DFT results

At the HSE06//r2SCAN+rVV10 level, amorphous Al2O3 with 2.7 S-for-O substitutions per nm² on its originally clean surface (1.11 nm² supercell) (remark: a rebuilt layer, which a real surface needn't reach; one patch of a glass that a learned potential made) shows a change in the vacuum level from the unmodified surface, with potentials aligned deep in the slab of 0.56 eV.
According to rev-vdW-DF2//r2SCAN+rVV10, 4H-SiC(000-1) with one H on each top C atom, after adsorbing 6.1 H per nm² (0.98 nm² supercell) (remark: a rebuilt layer, which a real surface needn't reach; on the hexagonally stacked one of this polytype's two terraces; r2SCAN+rVV10 missed its lab check on level shifts) has a change in the vacuum level from the unmodified surface, with potentials aligned deep in the slab of 0.38 eV.